Calculated properties

1. the aqueous conversion of [Sc(C3H2O4)(H2O)4]⁺ (octahedral, singlet, ligand bound by 2 carboxyl O) to [Sc(C3H2O4)(H2O)5]⁺ (capped trigonal prismatic, singlet, ligand bound by 2 carboxyl O), balanced by liquid water; ligand, in any protonation state: malonate: LC-ωPBE-D3(BJ)/SMD//B3LYP-D4 with no outer waters (remark: not checked against measurements) standard Gibbs energy change at 25 °C 13.8 kJ/mol
2. aqueous conversion of [MoO2(C4H4O5)(H2O)2] (distorted octahedral, singlet, ligand bound by 1 alcohol O and 1 carboxyl O, protonated at carboxyl O) to [MoO2(C4H5O5)(OH)(H2O)] (octahedral, singlet, ligand bound by 1 alcohol OH and 1 carboxyl O, protonated at carboxyl O and coordinated alcohol O), balanced by liquid water; ligand, in any protonation state: L-malate: r2SCAN-D4/SMD//B3LYP-D4 with no outer waters (remark: not checked against measurements) standard Gibbs energy change at 25 °C -1.4 kJ/mol
3. aqueous conversion of [In(NH3)3(H2O)3]³⁺ (octahedral, singlet) to [In(NH3)3(H2O)4]³⁺ (pentagonal bipyramidal, singlet), any H2O consumed or released counted as liquid water: r2SCAN-D4/SMD//B3LYP-D4 with no outer waters (remark: not checked against measurements) standard Gibbs energy change at 25 °C 19.4 kJ/mol
4. aqueous conversion of [SnF(OH)(H2O)2] (seesaw, singlet) to [SnF(OH)] (bent, singlet), any H2O consumed or released counted as liquid water: ωB97M-V/SMD//B3LYP-D4 with no outer waters (remark: not checked against measurements) standard Gibbs energy change at 25 °C 11.1 kJ/mol
5. the aqueous conversion of [Zn(C5H7O2)(OH)(H2O)3] (octahedral, singlet, ligand bound by 2 carbonyl O) to [Zn(C5H7O2)(OH)(H2O)] (tetrahedral, singlet, ligand bound by 2 carbonyl O), balanced by liquid water; ligand, in any protonation state: acetylacetonate: ωB97M-V/SMD//B3LYP-D4 with no outer waters (remark: not checked against measurements) standard Gibbs energy change at 25 °C -13.5 kJ/mol
6. aqueous conversion of [CoF(H2O)5]⁺ (octahedral, quartet) to [CoF(H2O)4]⁺ (trigonal bipyramidal, quartet), any H2O consumed or released counted as liquid water: LC-ωPBE-D3(BJ)/SMD//B3LYP-D4 with no outer waters (remark: not checked against measurements) standard Gibbs energy change at 25 °C 10.5 kJ/mol
7. aqueous conversion of [La(C2H3O2)(H2O)8]²⁺ (tricapped trigonal prismatic, singlet, ligand bound by 1 carboxyl O) to [La(C2H3O2)(H2O)7]²⁺ (tricapped trigonal prismatic, singlet, ligand bound by 2 carboxyl O), balanced by liquid water; ligand, in any protonation state: acetate: LC-ωPBE-D3(BJ)/SMD//B3LYP-D4 with no outer waters (remark: not checked against measurements) standard Gibbs energy change at 25 °C -11.1 kJ/mol
8. aqueous conversion of [Ni(CO3)(H2O)4] (distorted octahedral, triplet, ligand bound by 2 O) to [Ni(CO3)(H2O)5] (octahedral, triplet, ligand bound by 1 O), balanced by liquid water; ligand, in any protonation state: carbonate: r2SCAN-D4/SMD//B3LYP-D4 with no outer waters (remark: not checked against measurements) standard Gibbs energy change at 25 °C 8.8 kJ/mol
9. aqueous conversion of [Ga(H2PO4)2(H2O)4]⁺ (octahedral, singlet, ligand bound by 2 phosphoryl O, protonated at phosphoryl O ×4) to [Ga(H2PO4)(H3PO4)(OH)(H2O)3]⁺ (octahedral, singlet, ligand bound by 2 phosphoryl O, protonated at phosphoryl O ×5), balanced by liquid water; ligand, in any protonation state: phosphate: LC-ωPBE-D3(BJ)/SMD//B3LYP-D4 with no outer waters (remark: not checked against measurements) standard Gibbs energy change at 25 °C 6.7 kJ/mol
10. aqueous conversion of [Ce(C3H3O4)(OH)(H2O)6]²⁺ (square antiprismatic, singlet, ligand bound by 1 carboxyl O, protonated at carboxyl O) to [Ce(C3H2O4)(H2O)7]²⁺ (tricapped trigonal prismatic, singlet, ligand bound by 2 carboxyl O), balanced by liquid water; ligand, in any protonation state: malonate: LC-ωPBE-D3(BJ)/SMD//B3LYP-D4 with no outer waters (remark: not checked against measurements) standard Gibbs energy change at 25 °C 23.7 kJ/mol
11. aqueous conversion of [Ce(C2HO4)(H2O)7]²⁺ (capped square antiprismatic, doublet, ligand bound by 2 carboxyl O, protonated at carboxyl O) to [Ce(C2HO4)(H2O)8]²⁺ (tricapped trigonal prismatic, doublet, ligand bound by 1 carboxyl O, protonated at carboxyl O), balanced by liquid water; ligand, in any protonation state: oxalate: ωB97M-V/SMD//B3LYP-D4 with no outer waters (remark: not checked against measurements) standard Gibbs energy change at 25 °C 11.7 kJ/mol
12. the aqueous conversion of [WO(O2)2(H2O)2] (distorted pentagonal bipyramidal, singlet, ligand bound by 4 O) to [WO(HO2)(O2)(OH)(H2O)2] (pentagonal bipyramidal, singlet, ligand bound by 3 O, protonated at O), balanced by liquid water; ligand, in any protonation state: peroxide: r2SCAN-D4/SMD//B3LYP-D4 with no outer waters (remark: not checked against measurements) standard Gibbs energy change at 25 °C 23.2 kJ/mol